Simulation summary

## the reaction SiH3CH3* → CH3* + SiH3* on Co/Si-terminated CoSi(100) precovered with 1.3 iPr-amd per nm², 1.56 nm² cell, iPr-amd: N,N'-diisopropylacetamidinate
harmonic transition-state theory on r2SCAN+rVV10//rev-vdW-DF2 results
remark: the same calculation in rev-vdW-DF2 missed its lab check on clean surfaces' barriers; it may split as it lands; the barrier may be too high, as the path starts above the reactants' lowest state; the slab's lower magnetic state isn't used
log10 of the forward rate constant in s⁻¹ (200 °C): 1.4
log10 of the forward rate constant in s⁻¹ (300 °C): 3.3
log10 of the forward rate constant in s⁻¹ (400 °C): 4.6

## scission of Ti(C₆H₆)₂* into Ti(C₆H₆)* and C₆H₆* on Si-terminated TiSi₂ (111) in the C54 structure, precovered with 13.2 H atoms per nm², 1.82 nm² cell
harmonic transition-state theory on optB88-vdW//rev-vdW-DF2 results
remark: the same calculation in rev-vdW-DF2 missed its lab check on clean surfaces' barriers; the layer has a lower arrangement that the search missed; the surface itself rearranges; counts from the reactant's rearranged layer; the search may have missed a lower arrangement of the layer; may include a further rebuilding of the surface; any barrier to entering the layer is left out; DFT didn't follow the whole path; the saddle is mainly another motion than the bond's breaking; may be too fast, as any rise to the separated fragments isn't counted
log10 of the reaction probability per collision from the gas (300 °C, if the layer doesn't block it): -3.0

## COOH adsorbed on Ru(10-15) precovered with 2.2 tmm per nm², 1.35 nm² cell, tmm: trimethylenemethane
r2SCAN+rVV10//rev-vdW-DF2 results
remark: the same calculation in rev-vdW-DF2 missed its lab check on clean surfaces; the layer rearranges into a lower form than its reference; the search may have missed a lower arrangement of the layer
formation energy (against H2O(g), CH4(g) and H2(g)): 1.00 eV
change in adsorption energy from the clean surface (positive if weaker): 0.13 eV

## La,Nb co-doped antipolar orthorhombic Pbca HfO₂ with 6.25% La and 6.25% Nb on the cation sites, clamped to the polar phase's (001) plane at -2% biaxial strain, in its own lowest orientation, one quasi-random Hf28La2Nb2O64 cell
HSE06 on r2SCAN+rVV10 geometries results
remark: not checked against measurements
energy relative to the polar Pca21 film: -47.8 meV per formula unit

## cubic boron arsenide (F4̄3m, #216), P interstitial (Pᵢ), charge +1, no free-carrier scattering, 1e20 defects/cm³
HSE06 (partly with r2SCAN force constants) + T-matrix and Boltzmann transport results
remark: the same calculation in r2SCAN missed its lab check on dopants that give free carriers; from a small supercell, whose images affect the defect strongly
lattice thermal conductivity at 300 K (free paths limited by boundaries to 20 nm): 16.8 W/(m K)
lattice thermal conductivity at 300 K (free paths limited by boundaries to 100 nm): 37.4 W/(m K)
lattice thermal conductivity at 300 K (free paths limited by boundaries to 1000 nm): 57.5 W/(m K)

## SiF₃I* → SiF₃* + I* on Si-terminated HfSi(210) (b < c < a)
harmonic transition-state theory on RPBE//rev-vdW-DF2 results
log10 of the forward rate constant in s⁻¹ (200 °C): 8.4
log10 of the forward rate constant in s⁻¹ (300 °C): 9.0
log10 of the forward rate constant in s⁻¹ (400 °C): 9.5
log10 of the backward rate constant in s⁻¹ (300 °C, per site at unit coverages): -0.4
log10 of the reaction probability per collision from the gas (300 °C): -7.0

## Si2CN4 (Aea2), Y on Si's site
DD-RSH-CAM results
remark: this method missed its lab check
highest stable charge: 3 e
lowest stable charge: -1 e

## amorphous oxide with a metal composition of In:Ga:Zn = 5:1:3, In atom (bonded to 4 O; 3.06 Å from the defect) at interstitial H (charge +1; as a hydroxyl; nearest metals In at 2.5 Å, Ga at 2.5 Å, Zn at 2.9 Å, In at 2.9 Å and In at 3.1 Å)
HSE06 on r2SCAN geometries results
remark: such values missed their lab check, which had only other elements; a learned potential made the glass; includes a lasting rearrangement of the glass
quadrupole coupling C_Q of ¹¹⁵In: 265 MHz

## O-site Cl dopant in amorphous InGaZnO (In/Ga/Zn = 3/2/1)
DD-PBE0 results
remark: a learned potential made the glass; not checked against measurements; some of the neutral vacancies are shallow in r2SCAN, and may ionise in a larger cell
standard deviation over sites of the Fermi level, counted upwards from the conduction band minimum, at which the ion takes two electrons and parts into a neutral O vacancy and a distant ion (charge +1): 0.30 eV

## a free-standing (111) film of 6 cation layers cut from monoclinic (P21/c) ZrO2, bare, doped with 2 Y for Zr and 1 O vacancy per 49 Å² cell, dopants in the outermost cation layer
one-shot HSE06 on r2SCAN+rVV10 orbitals and geometries results
remark: not checked against measurements
solution energy (taking up bixbyite Y2O3 and giving off monoclinic ZrO2): -0.190 eV per Y

## non-crystalline Ga-Zn oxide of metal composition Ga:Zn = 1:1, H atom (of a hydroxyl; nearest O at 0.992 and 1.64 Å; its O has Zn at 1.99 Å (which has 4 O), Zn at 2.01 Å (4 O), Zn at 2.18 Å (3 O)) at interstitial H (charge -1; as a hydroxyl; nearest metals Zn at 2.3 Å, Zn at 2.5 Å, Zn at 2.6 Å, Zn at 2.6 Å and Ga at 2.8 Å)
HSE06 on r2SCAN geometries results
remark: such values missed their lab check, which had only other elements; a learned potential made the glass; metals trap two of the electrons
quadrupole coupling C_Q of ²H: 0.210 MHz
field-gradient asymmetry η: 0.07

## amorphous oxide with a metal composition of In:Ga:Zn = 1:1:2, O atom (bonded to 1 In and 2 Zn; to 2 In and 2 Zn without the defect; 3.50 Å from the defect) at an O vacancy (charge +2; the missing O was bonded to 1 Ga and 3 Zn; nearest metals Zn at 2.1 Å, Zn at 2.3 Å, Ga at 2.9 Å, Zn at 2.9 Å and Zn at 3.4 Å)
LAK on r2SCAN geometries results
remark: such values missed their lab check; a learned potential made the glass
quadrupole coupling C_Q of ¹⁷O: 2.67 MHz

## cubic lead (Fm3̄m, #225), mode I cleavage on (110), cut between atomic planes 1.77 Å apart
r2SCAN results
rigid separation energy (at a rigid opening of 1.4 Å): 0.483 J/m²
rigid separation energy (at a rigid opening of 1.9 Å): 0.632 J/m²
rigid separation energy (at a rigid opening of 2.6 Å): 0.764 J/m²
rigid separation energy (at a rigid opening of 3.6 Å): 0.848 J/m²
rigid separation energy (rigidly separated, far apart): 0.883 J/m²

## amorphous oxide with a metal composition of In:Ga:Zn = 5:1:6, In atom (bonded to 5 O; 3.16 Å from the defect) at interstitial H (charge -1; as a hydroxyl; nearest metals Zn at 2.3 Å, Zn at 2.4 Å, Zn at 2.5 Å, In at 2.9 Å and Zn at 2.9 Å)
HSE06 on r2SCAN geometries results
remark: such values missed their lab check, which had only other elements; a learned potential made the glass; it may ionize in a larger cell; metals trap two of the electrons, and in HSE06 such forms are almost never as stable as charge +1; includes a lasting rearrangement of the glass
quadrupole coupling C_Q of ¹¹⁵In: 267 MHz

## shorted parallel-plate capacitor made of (0001)-oriented WZ Al₀.₆₇Sc₀.₃₃N and (111)-oriented, titanium-terminated TiN electrodes, 8 cation planes thick, ordered alloy with zigzag chains of the rarer cation, rock-salt TiN strained to fit the film, abrupt single-domain model, with Mo in place of the metal of the electrode's first plane at its top interface, polarized toward the top interface, at the interface that the polarization points toward
r2SCAN+rVV10 results
remark: not checked against measurements; the electrode is strained by up to 5.6%
distance from the film's outermost cations to the electrode's first plane: 2.58 Å
buckling of the electrode's first plane: 0.31 Å
Bader charge of the nearer half of the electrode: -2.58 e/nm²
mean Bader charge of the film's outermost N: -2.21 e
greatest height of the film's N beyond its outermost cations: -0.48 Å

## monoclinic ZrO2 (P21/c), Nb on Zr's site next to Sr on Zr's site, charge 0, spin 1/2, about C1 symmetry, nucleus: Zr with 7 O at 1.98 to 2.49 Å, 2.1 Å from the atom with the most spin
DD-PBE0 on HSE06 geometries results
remark: this charge is never the stable one; the isotropic part is numerically unsure by about 3 MHz; the isotropic part lacks core polarization
isotropic ⁹¹Zr hyperfine coupling a: 14.8 MHz

## amorphous oxide with a metal composition of In:Ga:Zn = 1:1:4, Ga atom (bonded to 4 O; 3.92 Å from the defect) at interstitial H (charge -1; as H on metal; nearest metals Zn at 1.6 Å, Zn at 1.7 Å, Ga at 3.0 Å, Ga at 3.1 Å and Zn at 3.6 Å)
r2SCAN results
remark: not checked against measurements; a learned potential made the glass; usually not the lowest form at this charge; without the cell's charged background, about 0.2 eV higher per unit of positive charge; with the core hole its sign may differ
initial-state Ga 1s binding-energy shift (relative to its element's mean in the defect-free film): -0.29 eV
initial-state Ga 1s binding-energy shift (relative to the same atom without the defect): 0.06 eV

## bare Cu(111) slab, O atom (bonded to H and C; donating an H bond to O) of intact adsorbed 2,2,6,6-tetramethyl-3,5-heptanedione (enol), coverage 0.67 per nm²
r2SCAN ΔSCF on r2SCAN+rVV10 geometries results
remark: its lab check passed, but had no case like this
core-level O 1s binding energy (from the Fermi level, calibrated to one measured line): 532.92 eV

## a-HfO₂ on a-In₂O₃, In atom (bonded to 5 O at 2.17 to 2.27 Å and 1 N at 2.20 Å; bonded to the added N; 2.1 Å into the amorphous In2O3 from the interface) at an O vacancy with added N (charge -1; at the interface) in a stack
PBEsol ΔSCF on HSE06 geometries results
remark: atoms' shifts narrowly missed their lab check; one small model of the interface
core-level In 3d binding-energy shift (relative to the same atom without the defect): -0.40 eV
initial-state part of the In 3d shift (relative to the same atom without the defect): -0.31 eV
final-state (screening) part of the In 3d shift (relative to the same atom without the defect): -0.09 eV

## 3C polytype of SiC (F-43m) in which titanium substitutes for 1.56% of the silicon atoms (7.6×10²⁰ dopants per cm³), periodic array of neutral dopants, at the undoped r2SCAN lattice, no spin-orbit coupling
LAK on r2SCAN geometries results
remark: the same calculation in HSE06 missed its lab check
calculated change in the band gap on doping (between the host-like band edges): 0.035 eV

## orthorhombic (Pca2_1) Hf₀.₅Zr₀.₅O₂(001) ferroelectric capacitor with N-terminated TiN(111) electrodes at zero bias, 8 cation planes thick, ordered alloy, rock-salt TiN strained to fit the film, abrupt single-domain model, polarization counted from cubic fluorite, at the interface that the polarization points toward
r2SCAN+rVV10 results
remark: not checked against measurements; an electrode reconstructed; the film reconstructed here
areal density of contacts from the film's Hf to the electrode's Ti: 11.4 per nm²
shortest length of contacts from the film's Hf to the electrode's Ti: 3.23 Å
mean length of contacts from the film's Hf to the electrode's Ti: 3.54 Å

## cubic yttria, Sb-for-Y substitution (Sb_Y), charge -3, spin 1/2, on the Y site with 6 O at a mean 2.28 Å, about C2 symmetry, nucleus: Y with 6 O at 2.15 to 2.36 Å, 3.67 Å from the atom with the most spin, mean of 2 alike
PBEsol on HSE06 geometries results
remark: this charge is never the stable one; the isotropic part lacks core polarization
isotropic ⁸⁹Y hyperfine coupling a: -3.15 MHz
axial ⁸⁹Y hyperfine coupling b (A∥ = a + 2b): -0.96 MHz

## hexagonal tantalum nitride (P6̄m2, #187), Bi diffusion via vacancies, on N's site, paired with a vacancy of N
r2SCAN results
remark: a structure wasn't relaxed in its final electronic state
Bader charge of Bi (in the lowest state): -0.78 e
magnetic moment of Bi (in the lowest state): 0 μB
relaxation volume (in the lowest state): 24.7 Å³
shortest Bi-Ta distance (in the lowest state): 2.47 Å
shortest Bi-N distance (in the lowest state): 3.00 Å

## shorted HfO₂-based FeCAP (Pca21 phase, (111) orientation) with Au(111) electrodes, 6 cation planes thick, fcc Au strained to fit the film, abrupt single-domain model, polarization counted from cubic fluorite, planes counted from the interface that the polarization points away from
r2SCAN+rVV10 results
remark: not checked against measurements; the electrode is strained by up to 7.7%; an electrode reconstructed
mean cation Bader charge in cation plane 1: 2.64 e
mean cation Bader charge in cation plane 2: 2.67 e
mean cation Bader charge in cation plane 3: 2.67 e
mean cation Bader charge in cation plane 4: 2.67 e
mean cation Bader charge in cation plane 5: 2.66 e
mean cation Bader charge in cation plane 6: 2.62 e